Relaxed structures from a DFT study of a C vacancy near the interface of SiO2 on the polar faces of 4H-SiC (model 3)

They can include metastable forms and reference structures, such as a clean host or a free molecule. Learned potentials proposed many of the starting structures, and made any amorphous part.

A periodic cell (C90H8O62Si119, charge +1, net moment 1 μB), relaxed in r2SCAN:
279
Lattice="11.0972 0 0 -0.4268 11.089 0 -0.2774 0.1456 26.3739" pbc="T T T"
C 4.131 4.506 0.597
C 3.281 7.494 0.581
C 0.047 0.066 0.737
C 8.037 0.803 0.663
C 5.036 1.538 0.693
C 1.969 2.195 0.749
C 10.14 3.022 0.714
C 7.142 3.775 0.667
C 1.164 5.231 0.735
C 6.32 6.721 0.747
C 5.514 9.657 0.666
C 9.307 5.979 0.778
C 0.34 8.184 0.779
C 8.517 8.996 0.804
C 2.422 10.421 0.833
Si 3.726 2.765 1.228
Si 9.779 1.274 1.258
Si 6.744 2.041 1.298
Si 0.735 3.508 1.322
Si 8.858 4.252 1.298
Si 5.857 4.992 1.284
Si 2.875 5.75 1.252
Si 8.038 7.218 1.32
Si 5.018 7.952 1.283
Si 4.196 10.895 1.268
Si -0.095 6.467 1.352
Si 2.036 8.667 1.36
Si 10.237 9.459 1.388
Si 7.18 10.197 1.352
Si 1.632 0.554 1.61
C 9.737 1.287 3.19
C 6.731 2.038 3.2
C 3.736 2.775 3.17
C 0.756 3.507 3.222
C 8.866 4.245 3.199
C 5.872 4.996 3.184
C 2.895 5.737 3.174
C -0.086 6.467 3.242
C 8.028 7.233 3.212
C 5.018 7.952 3.189
C 7.172 10.176 3.229
C 4.176 10.899 3.189
C 2.047 8.673 3.253
C 10.186 9.438 3.27
C 1.624 0.554 3.403
Si 6.306 0.309 3.836
Si 8.448 2.518 3.822
Si 5.448 3.28 3.816
Si 2.465 4.009 3.821
Si 10.575 4.744 3.846
Si 7.596 5.491 3.799
Si 4.593 6.226 3.809
Si 6.732 8.446 3.829
Si 3.748 9.18 3.845
Si 3.353 1.058 3.877
Si 0.318 1.801 3.895
Si 1.621 6.951 3.862
Si 9.741 7.709 3.859
Si 0.776 9.895 3.933
Si 8.887 10.663 3.857
C 6.303 0.308 5.735
C 8.441 2.521 5.729
C 2.467 4.005 5.732
C 10.58 4.744 5.749
C 7.62 5.501 5.702
C 4.596 6.233 5.731
C 6.73 8.439 5.73
C 3.744 9.184 5.745
C 3.34 1.058 5.769
C 0.325 1.792 5.78
C 5.458 3.3 5.763
C 1.628 6.949 5.763
C 9.742 7.708 5.755
C 0.772 9.907 5.811
C 8.875 10.655 5.755
Si 6.73 2.032 6.341
Si 8.873 4.248 6.339
Si 5.926 5.06 6.297
Si 8.035 7.226 6.34
Si 5.019 7.957 6.35
Si 1.616 0.558 6.399
Si 9.717 1.29 6.374
Si 3.741 2.785 6.373
Si 0.759 3.516 6.38
Si 2.899 5.715 6.375
Si -0.083 6.468 6.379
Si 2.048 8.671 6.403
Si 10.155 9.425 6.402
Si 7.162 10.161 6.357
Si 4.174 10.9 6.375
C 6.693 2.02 8.224
C 8.822 4.263 8.227
C 8.044 7.218 8.227
C 5.003 7.922 8.238
C 7.152 10.144 8.249
C 1.595 0.542 8.296
C 9.706 1.282 8.254
C 3.706 2.737 8.254
C 0.744 3.511 8.274
C 2.922 5.7 8.271
C -0.08 6.467 8.273
C 2.038 8.66 8.296
C 10.148 9.42 8.296
C 4.157 10.876 8.26
Si 6.344 6.76 8.804
Si 10.983 0.053 8.932
Si 8.005 0.781 8.867
Si 4.982 1.514 8.88
Si 2.01 2.262 8.93
Si 10.124 2.999 8.879
Si 7.127 3.717 8.857
Si 1.184 5.225 8.922
Si 9.306 5.981 8.878
Si 3.306 7.423 8.928
Si 0.329 8.191 8.946
Si 8.449 8.931 8.919
Si 5.446 9.656 8.886
Si 2.449 10.389 8.92
Si 4.099 4.401 8.975
C 7.986 0.764 10.733
C 7.136 3.752 10.697
C 6.299 6.678 10.688
C 4.974 1.522 10.76
C 2.023 2.274 10.835
C 10.128 2.988 10.753
C 4.108 4.463 10.831
C 1.162 5.233 10.818
C 9.31 5.977 10.758
C 3.284 7.418 10.832
C 8.44 8.897 10.827
C 5.432 9.636 10.764
C 2.441 10.395 10.813
C 10.539 11.146 10.842
C 0.324 8.203 10.866
Si 6.698 2.004 11.29
Si 8.871 4.247 11.315
Si 5.846 4.971 11.312
Si 9.651 1.286 11.435
Si 0.723 3.507 11.424
Si 8.013 7.146 11.423
Si 5.006 7.903 11.378
Si 7.141 10.129 11.392
Si 4.156 10.876 11.399
Si 1.588 0.545 11.451
Si 3.734 2.75 11.502
Si 2.845 5.697 11.505
Si -0.097 6.474 11.472
Si 2.036 8.688 11.5
Si 10.136 9.43 11.522
C 6.7 1.997 13.095
C 8.889 4.253 13.132
C 5.842 4.986 13.122
C 1.591 0.582 13.331
C 0.692 3.514 13.3
C 8.008 7.105 13.347
C 5.02 7.872 13.251
C 7.127 10.107 13.262
C 4.178 10.877 13.278
C 9.597 1.297 13.355
C -0.078 6.483 13.388
C 2.069 8.716 13.432
C 3.776 2.771 13.467
C 2.848 5.674 13.454
C 10.14 9.456 13.481
Si 6.31 0.33 13.779
Si 6.727 8.349 13.843
Si 3.346 1.012 13.935
Si 0.224 1.789 13.854
Si 8.269 2.652 13.865
Si 5.633 3.299 13.899
Si 10.497 4.756 13.898
Si 7.521 5.264 13.885
Si 4.62 6.136 13.874
Si 9.696 7.679 14.015
Si 3.844 9.153 13.964
Si 8.764 10.658 14.006
Si 2.37 3.908 14.062
Si 1.634 6.996 14.053
Si 0.793 9.986 14.081
C 7.149 3.73 15.111
O 6.437 0.559 15.39
O 0.07 1.858 15.463
O 10.187 4.821 15.523
O 4.854 5.935 15.479
H 9.661 7.64 15.496
O 6.694 8.243 15.466
O 3.411 0.827 15.553
O 4.22 9.129 15.59
O 8.443 10.675 15.636
O 2.028 3.626 15.688
O 1.754 7.203 15.684
O 0.999 10.234 15.723
H 7.154 3.723 16.196
Si 0.99 2.635 16.538
Si 5.541 8.736 16.498
Si 7.097 11.103 16.462
Si 2.385 0.154 16.611
Si 10.493 4.876 17.114
Si 4.704 6.037 17.081
Si 1.853 6.748 17.24
O 1.685 1.433 17.347
O 6.286 9.946 17.277
O 7.899 1.202 17.466
O -0.025 3.418 17.521
O 0.581 5.857 17.499
O 3.166 5.858 17.48
O 5.2 7.526 17.511
O 5.508 4.854 17.802
O 2.721 10.519 17.82
O 9.307 5.494 18.029
O 1.826 7.842 18.426
Si 7.602 1.664 18.967
O 7.039 3.177 19.015
Si 5.725 4.097 19.215
O 10.506 7.644 19.425
Si 2.584 10.525 19.437
Si 9.623 6.267 19.453
O 4.467 3.166 19.631
O 6.533 0.673 19.693
Si 0.907 8.214 19.725
O 9 1.605 19.78
O 1.158 9.825 19.841
O 3.838 9.611 19.924
O 8.177 6.673 20.024
O 3.07 0.933 20.068
O 5.978 5.215 20.351
O 10.426 5.167 20.351
O 5.881 7.869 20.511
Si 3.851 2.174 20.768
Si 6.769 6.551 20.797
Si 4.781 8.93 21.048
O 1.355 7.617 21.174
Si 6.285 0.595 21.308
Si 9.057 1.693 21.388
O 5.035 1.542 21.68
O 2.925 3.043 21.762
O 9.406 3.193 21.831
Si 10.358 4.493 21.818
O 5.584 10.154 21.765
O 10.143 0.672 22.001
O 7.614 1.224 21.988
O 2.795 5.694 22.096
O 3.817 8.123 22.054
Si 2.469 7.271 22.298
O 0.693 4.134 22.448
O 7.103 6.391 22.379
Si 2.296 4.248 22.625
O 9.649 5.572 22.77
O 8.749 9.65 23.249
Si 8.264 6.008 23.426
Si 9.514 11.068 23.437
O 2.017 7.596 23.862
O -0.113 11.028 24.109
O 2.709 4.191 24.211
O 8.679 7.289 24.305
Si 8.07 8.752 24.411
O 9.046 0.841 24.466
O 7.783 4.926 24.501
O 6.463 8.627 24.521
O 5.287 4.139 24.602
O 7.154 2.441 24.655
O 3.967 9.12 24.681
O 5.969 11.115 24.66
O 4.088 6.414 24.755
Si 3.175 7.739 25.039
Si 3.923 4.829 25.096
Si 7.604 1.002 25.178
Si 6.768 3.888 25.183
Si 5.393 9.684 25.179
Si 0.836 0.402 25.552
O 1.383 1.975 25.702
O 8.554 9.452 25.782
O 1.756 10.553 25.783
H 4.765 1.67 25.968
H 9.9 3.189 25.989
H 0.836 5.369 26.009
H 6.058 6.865 26.025
H 9.068 6.141 26.063
H 0.063 8.339 26.055

A periodic cell (C90H8O62Si119, charge +2), relaxed in r2SCAN:
279
Lattice="11.0972 0 0 -0.4268 11.089 0 -0.2774 0.1456 26.3739" pbc="T T T"
C 4.125 4.496 0.592
C 3.275 7.485 0.579
C 0.041 0.053 0.736
C 8.034 0.788 0.658
C 5.031 1.525 0.685
C 1.96 2.183 0.739
C 10.131 3.012 0.714
C 7.137 3.764 0.663
C 1.157 5.222 0.733
C 6.314 6.71 0.749
C 5.509 9.646 0.666
C 9.3 5.968 0.781
C 0.335 8.173 0.778
C 8.51 8.983 0.807
C 2.416 10.411 0.831
Si 9.773 1.261 1.25
Si 3.717 2.752 1.208
Si 2.869 5.741 1.241
Si 6.741 2.026 1.282
Si 0.728 3.498 1.313
Si 8.85 4.242 1.294
Si 5.85 4.98 1.272
Si -0.102 6.458 1.347
Si 8.031 7.206 1.319
Si 5.011 7.942 1.277
Si 7.174 10.185 1.347
Si 4.191 10.883 1.261
Si 2.031 8.657 1.355
Si 10.23 9.447 1.384
Si 1.625 0.543 1.603
C 9.731 1.275 3.188
C 6.729 2.019 3.188
C 3.723 2.759 3.156
C 0.748 3.497 3.217
C 8.858 4.235 3.205
C 5.862 4.979 3.183
C 2.886 5.728 3.172
C -0.094 6.459 3.241
C 8.019 7.217 3.22
C 5.011 7.94 3.192
C 7.167 10.162 3.23
C 4.17 10.886 3.19
C 2.041 8.665 3.253
C 10.178 9.425 3.272
C 1.616 0.542 3.4
Si 6.301 0.294 3.828
Si 8.444 2.505 3.814
Si 5.437 3.248 3.776
Si 2.457 3.998 3.807
Si 10.57 4.736 3.84
Si 7.585 5.476 3.793
Si 4.583 6.216 3.793
Si 6.726 8.435 3.827
Si 3.742 9.169 3.843
Si 3.344 1.043 3.867
Si 0.312 1.791 3.888
Si 1.611 6.945 3.854
Si 9.732 7.698 3.86
Si 0.768 9.885 3.929
Si 8.882 10.651 3.854
C 6.302 0.293 5.733
C 8.439 2.51 5.726
C 5.443 3.247 5.722
C 2.462 3.998 5.724
C 10.574 4.739 5.745
C 7.59 5.477 5.734
C 4.59 6.214 5.74
C 6.724 8.428 5.734
C 3.332 1.044 5.766
C 0.322 1.786 5.777
C 1.616 6.948 5.759
C 9.723 7.693 5.763
C 3.743 9.169 5.751
C 0.764 9.898 5.811
C 8.871 10.646 5.756
Si 5.879 4.977 6.173
Si 6.735 2.011 6.329
Si 8.876 4.232 6.335
Si 8.014 7.214 6.348
Si 1.61 0.55 6.394
Si 9.718 1.28 6.371
Si 3.729 2.769 6.351
Si 0.755 3.509 6.372
Si 2.878 5.712 6.358
Si -0.093 6.463 6.377
Si 5.021 7.946 6.354
Si 2.042 8.668 6.402
Si 10.147 9.416 6.402
Si 7.161 10.152 6.357
Si 4.173 10.892 6.372
C 6.706 2.027 8.218
C 3.742 2.772 8.241
C 8.864 4.261 8.224
C 8.015 7.193 8.24
C 5.005 7.916 8.25
C 1.607 0.553 8.294
C 9.714 1.28 8.253
C 0.758 3.515 8.27
C 2.895 5.728 8.258
C -0.087 6.476 8.274
C 2.036 8.672 8.297
C 10.145 9.416 8.299
C 7.154 10.142 8.253
C 4.161 10.886 8.259
Si 10.989 0.055 8.936
Si 8.018 0.777 8.87
Si 4.999 1.524 8.882
Si 2.021 2.273 8.93
Si 10.149 2.991 8.883
Si 7.219 3.692 8.856
Si 1.163 5.234 8.926
Si 9.31 5.983 8.892
Si 6.339 6.828 8.917
Si 3.297 7.445 8.938
Si 8.449 8.932 8.931
Si 5.448 9.669 8.895
Si 2.454 10.4 8.923
Si 4.018 4.448 8.95
Si 0.33 8.198 8.954
C 7.995 0.772 10.735
C 7.146 3.763 10.686
C 6.311 6.712 10.747
C 10.975 0.067 10.844
C 4.985 1.532 10.756
C 2.038 2.29 10.83
C 10.14 2.995 10.754
C 4.136 4.488 10.788
C 1.171 5.244 10.818
C 9.316 5.987 10.768
C 3.29 7.435 10.837
C 8.449 8.906 10.836
C 5.436 9.648 10.771
C 2.448 10.408 10.814
C 0.33 8.212 10.871
Si 6.708 2.01 11.294
Si 8.885 4.256 11.322
Si 5.866 4.986 11.322
Si 9.661 1.293 11.443
Si 0.732 3.518 11.43
Si 5.003 7.928 11.412
Si 7.148 10.138 11.404
Si 4.16 10.888 11.406
Si 1.597 0.558 11.455
Si 3.751 2.761 11.493
Si 2.855 5.718 11.503
Si -0.087 6.485 11.485
Si 8.035 7.163 11.459
Si 2.039 8.705 11.509
Si 10.146 9.441 11.533
C 6.708 2.007 13.095
C 8.893 4.26 13.133
C 5.848 4.993 13.123
C 1.599 0.595 13.33
C 0.699 3.524 13.299
C 5.023 7.885 13.271
C 7.133 10.116 13.269
C 4.185 10.89 13.28
C 9.605 1.305 13.36
C 2.86 5.682 13.442
C -0.068 6.492 13.398
C 8.02 7.115 13.371
C 2.075 8.73 13.432
C 3.785 2.787 13.453
C 10.148 9.466 13.487
Si 6.317 0.339 13.787
Si 3.352 1.027 13.935
Si 0.232 1.801 13.861
Si 8.276 2.659 13.871
Si 5.641 3.306 13.903
Si 10.502 4.763 13.905
Si 7.529 5.27 13.895
Si 4.626 6.145 13.884
Si 6.733 8.36 13.863
Si 9.711 7.691 14.036
Si 3.847 9.169 13.98
Si 8.771 10.667 14.017
Si 2.377 3.919 14.059
Si 1.647 7.008 14.056
Si 0.801 10.001 14.087
C 7.154 3.736 15.114
O 6.448 0.572 15.394
O 0.081 1.876 15.467
O 10.169 4.814 15.521
O 4.857 5.932 15.483
H 9.687 7.656 15.516
O 6.692 8.251 15.482
O 3.419 0.848 15.55
O 4.223 9.155 15.599
O 8.447 10.679 15.642
O 2.042 3.639 15.68
O 1.799 7.222 15.677
O 1.011 10.252 15.722
H 7.158 3.731 16.2
Si 1.005 2.653 16.543
Si 5.537 8.748 16.514
Si 7.103 11.113 16.474
Si 2.399 0.171 16.617
Si 10.489 4.889 17.113
Si 4.701 6.037 17.09
Si 1.862 6.759 17.238
O 1.702 1.452 17.347
O 6.287 9.958 17.286
O 0.563 5.898 17.449
O 7.909 1.214 17.468
O -0.003 3.443 17.524
O 3.161 5.849 17.479
O 5.184 7.533 17.512
O 5.514 4.861 17.807
O 2.73 10.527 17.819
O 9.305 5.496 18.032
O 1.835 7.843 18.429
Si 7.608 1.672 18.973
O 7.044 3.183 19.014
Si 5.728 4.099 19.221
O 10.51 7.643 19.421
Si 2.588 10.527 19.439
Si 9.62 6.27 19.458
O 4.47 3.167 19.629
O 6.54 0.677 19.693
Si 0.908 8.217 19.724
O 9.007 1.612 19.783
O 1.16 9.826 19.835
O 3.84 9.61 19.922
O 8.176 6.677 20.03
O 3.072 0.934 20.068
O 10.424 5.164 20.349
O 5.981 5.213 20.359
O 5.877 7.867 20.514
Si 3.855 2.175 20.768
Si 6.769 6.553 20.803
Si 4.78 8.931 21.05
O 1.354 7.617 21.173
Si 6.288 0.595 21.307
Si 9.061 1.691 21.391
O 5.039 1.543 21.679
O 2.929 3.042 21.762
O 9.411 3.189 21.841
Si 10.359 4.491 21.817
O 5.586 10.155 21.765
O 10.143 0.662 21.999
O 7.618 1.221 21.991
O 2.8 5.694 22.094
O 3.813 8.128 22.059
Si 2.468 7.27 22.293
O 0.695 4.136 22.445
O 7.104 6.396 22.386
Si 2.296 4.248 22.618
O 9.652 5.573 22.768
O 8.742 9.635 23.25
Si 8.267 6.003 23.425
Si 9.511 11.053 23.43
O 2.013 7.587 23.861
O -0.118 11.005 24.106
O 2.704 4.19 24.209
O 8.677 7.276 24.32
Si 8.066 8.738 24.412
O 9.048 0.825 24.467
O 7.788 4.914 24.499
O 6.459 8.614 24.526
O 5.286 4.132 24.601
O 7.152 2.429 24.656
O 3.959 9.117 24.684
O 5.964 11.105 24.66
O 4.092 6.41 24.759
Si 3.171 7.732 25.031
Si 3.921 4.825 25.085
Si 7.604 0.989 25.169
Si 6.768 3.88 25.173
Si 5.389 9.674 25.173
Si 0.829 0.388 25.544
O 1.369 1.963 25.697
O 8.549 9.439 25.787
O 1.751 10.544 25.784
H 4.761 1.651 25.959
H 9.887 3.182 25.989
H 0.828 5.362 26.007
H 6.055 6.859 26.027
H 9.056 6.133 26.065
H 0.058 8.329 26.054

A periodic cell (C90H8O62Si119, charge +2), relaxed in HSE06:
279
Lattice="11.0972 0 0 -0.4268 11.089 0 -0.2774 0.1456 26.3739" pbc="T T T"
C 4.117 4.494 0.61
C 3.274 7.484 0.593
C 8.033 0.788 0.677
C 5.028 1.525 0.707
C 10.129 3.013 0.735
C 7.132 3.764 0.682
C 5.506 9.646 0.687
C 0.039 0.055 0.754
C 1.955 2.181 0.752
C 1.153 5.221 0.752
C 9.295 5.969 0.798
C 6.31 6.71 0.77
C 0.333 8.173 0.797
C 8.511 8.98 0.817
C 2.411 10.412 0.838
Si 3.712 2.75 1.229
Si 9.772 1.262 1.27
Si 6.738 2.026 1.3
Si 0.726 3.497 1.334
Si 8.846 4.243 1.312
Si 5.843 4.979 1.289
Si 2.866 5.742 1.259
Si 8.028 7.207 1.342
Si 5.007 7.942 1.295
Si 4.186 10.883 1.279
Si -0.105 6.457 1.364
Si 2.029 8.658 1.369
Si 10.228 9.448 1.402
Si 7.174 10.183 1.362
Si 1.623 0.543 1.622
C 9.73 1.275 3.202
C 6.727 2.02 3.203
C 3.721 2.759 3.171
C 0.747 3.498 3.233
C 8.856 4.236 3.219
C 5.859 4.979 3.199
C 2.884 5.729 3.185
C 8.017 7.217 3.238
C 5.009 7.94 3.206
C 7.167 10.162 3.242
C 4.168 10.886 3.203
C -0.097 6.459 3.255
C 2.04 8.666 3.265
C 10.178 9.426 3.287
C 1.614 0.543 3.417
Si 6.3 0.293 3.837
Si 8.442 2.505 3.825
Si 5.434 3.248 3.789
Si 2.455 3.999 3.818
Si 7.582 5.476 3.806
Si 4.581 6.217 3.806
Si 6.723 8.435 3.838
Si 3.343 1.044 3.879
Si 0.31 1.792 3.9
Si 10.568 4.737 3.851
Si 1.61 6.946 3.864
Si 9.73 7.699 3.871
Si 3.74 9.169 3.855
Si 0.768 9.885 3.94
Si 8.881 10.652 3.865
C 6.301 0.293 5.739
C 8.438 2.511 5.732
C 5.442 3.248 5.73
C 2.461 3.999 5.731
C 7.588 5.478 5.742
C 4.589 6.214 5.748
C 6.722 8.429 5.741
C 3.331 1.045 5.773
C 0.321 1.787 5.785
C 10.574 4.74 5.752
C 1.616 6.949 5.765
C 9.722 7.694 5.77
C 3.741 9.17 5.758
C 0.763 9.899 5.819
C 8.87 10.646 5.763
Si 5.878 4.977 6.176
Si 6.734 2.011 6.332
Si 8.876 4.233 6.338
Si 1.61 0.551 6.398
Si 9.717 1.28 6.374
Si 3.728 2.77 6.354
Si 0.754 3.51 6.376
Si 2.877 5.713 6.362
Si -0.093 6.465 6.381
Si 8.013 7.215 6.351
Si 5.02 7.947 6.357
Si 2.041 8.669 6.407
Si 10.146 9.417 6.406
Si 7.16 10.152 6.36
Si 4.172 10.892 6.376
C 6.705 2.028 8.217
C 3.742 2.773 8.241
C 8.864 4.263 8.223
C 8.016 7.195 8.239
C 5.004 7.917 8.25
C 1.606 0.554 8.295
C 9.714 1.281 8.253
C 0.759 3.517 8.271
C 2.895 5.73 8.258
C -0.086 6.478 8.274
C 2.037 8.673 8.298
C 10.145 9.418 8.3
C 7.154 10.142 8.253
C 4.161 10.887 8.26
Si 7.219 3.694 8.85
Si 10.989 0.057 8.934
Si 8.018 0.779 8.865
Si 4.998 1.525 8.879
Si 2.021 2.274 8.929
Si 10.149 2.993 8.879
Si 4.011 4.447 8.949
Si 1.164 5.237 8.924
Si 9.311 5.985 8.887
Si 6.341 6.833 8.911
Si 3.297 7.447 8.937
Si 8.45 8.933 8.928
Si 5.448 9.67 8.892
Si 2.454 10.401 8.922
Si 0.33 8.2 8.953
C 7.996 0.773 10.726
C 4.985 1.534 10.749
C 10.141 2.996 10.746
C 7.146 3.766 10.676
C 6.312 6.713 10.737
C 10.976 0.07 10.838
C 2.039 2.293 10.825
C 4.136 4.489 10.782
C 1.172 5.246 10.812
C 9.318 5.989 10.76
C 3.291 7.436 10.832
C 8.45 8.906 10.83
C 5.437 9.649 10.765
C 2.449 10.41 10.809
C 0.332 8.214 10.865
Si 6.709 2.012 11.28
Si 8.886 4.258 11.309
Si 5.867 4.988 11.307
Si 1.598 0.56 11.445
Si 9.66 1.296 11.434
Si 0.732 3.521 11.42
Si 8.036 7.163 11.448
Si 5.004 7.928 11.401
Si 7.149 10.14 11.392
Si 4.162 10.89 11.399
Si 3.752 2.763 11.488
Si 2.855 5.719 11.497
Si -0.086 6.488 11.476
Si 2.04 8.707 11.503
Si 10.147 9.444 11.525
C 6.709 2.007 13.077
C 8.898 4.263 13.117
C 5.848 4.995 13.105
C 1.6 0.6 13.318
C 9.602 1.311 13.348
C 0.7 3.529 13.287
C 5.025 7.884 13.258
C 7.136 10.116 13.254
C 4.188 10.892 13.271
C 3.79 2.79 13.444
C 2.859 5.684 13.433
C -0.066 6.497 13.384
C 8.021 7.111 13.354
C 2.079 8.734 13.424
C 10.15 9.47 13.472
Si 6.322 0.341 13.772
Si 0.232 1.805 13.844
Si 6.737 8.359 13.842
Si 3.354 1.028 13.924
Si 8.275 2.664 13.85
Si 5.645 3.309 13.881
Si 10.503 4.77 13.895
Si 7.53 5.27 13.873
Si 4.628 6.145 13.869
Si 2.378 3.92 14.045
Si 1.647 7.012 14.047
Si 9.71 7.694 14.017
Si 3.853 9.17 13.966
Si 8.772 10.67 14
Si 0.804 10.005 14.074
C 7.155 3.74 15.085
O 6.463 0.578 15.376
O 0.079 1.882 15.447
O 3.417 0.847 15.537
O 10.174 4.833 15.51
O 4.864 5.926 15.465
H 9.679 7.664 15.495
O 6.706 8.248 15.457
O 4.239 9.148 15.581
O 8.453 10.681 15.622
O 2.039 3.638 15.661
O 1.785 7.225 15.668
O 1.01 10.26 15.706
H 7.156 3.733 16.17
Si 1 2.659 16.521
Si 5.554 8.742 16.489
Si 7.112 11.111 16.454
Si 2.393 0.178 16.603
Si 10.496 4.898 17.102
Si 4.71 6.037 17.07
Si 1.863 6.768 17.229
O 1.695 1.46 17.325
O 6.299 9.953 17.258
O 0.58 5.889 17.448
O 7.916 1.203 17.458
O -0.009 3.446 17.5
O 3.171 5.874 17.46
O 5.21 7.526 17.486
O 5.505 4.852 17.789
O 2.713 10.54 17.813
O 9.321 5.51 18.027
O 1.83 7.845 18.424
Si 7.611 1.664 18.959
O 7.041 3.173 18.989
Si 5.733 4.095 19.202
O 10.517 7.649 19.423
Si 2.583 10.537 19.433
Si 9.62 6.284 19.454
O 4.475 3.173 19.626
O 6.541 0.677 19.679
Si 0.913 8.222 19.725
O 9.006 1.598 19.773
O 1.162 9.83 19.834
O 3.835 9.621 19.916
O 8.173 6.706 20.004
O 3.068 0.944 20.06
O 6.001 5.216 20.327
O 10.401 5.184 20.364
O 5.866 7.863 20.512
Si 3.855 2.182 20.76
Si 6.773 6.558 20.783
Si 4.777 8.938 21.039
O 1.363 7.627 21.172
Si 6.288 0.599 21.29
Si 9.064 1.677 21.38
O 5.037 1.541 21.662
O 5.59 10.159 21.744
O 2.939 3.055 21.756
O 9.438 3.168 21.819
Si 10.359 4.485 21.818
O 10.128 0.643 22.006
O 7.613 1.23 21.973
O 2.804 5.706 22.1
O 3.811 8.146 22.054
Si 2.474 7.281 22.295
O 0.705 4.147 22.428
O 7.116 6.383 22.36
Si 2.302 4.258 22.614
O 9.64 5.527 22.8
O 8.765 9.625 23.277
Si 8.253 5.99 23.425
Si 9.509 11.053 23.445
O 2.029 7.592 23.866
O -0.121 11.035 24.123
O 2.701 4.194 24.205
O 8.668 7.265 24.311
Si 8.077 8.731 24.431
O 9.033 0.811 24.479
O 7.744 4.929 24.508
O 5.267 4.104 24.629
O 6.471 8.628 24.552
O 7.161 2.433 24.678
O 3.971 9.106 24.705
O 5.954 11.111 24.689
O 4.09 6.399 24.78
Si 3.178 7.725 25.044
Si 3.91 4.815 25.101
Si 7.598 0.99 25.189
Si 6.755 3.877 25.192
Si 5.393 9.675 25.198
Si 0.827 0.398 25.566
O 1.367 1.968 25.731
O 8.564 9.407 25.814
O 1.746 10.557 25.809
H 4.757 1.652 25.982
H 9.885 3.183 26.011
H 0.825 5.359 26.028
H 6.052 6.861 26.049
H 9.046 6.138 26.081
H 0.055 8.329 26.073
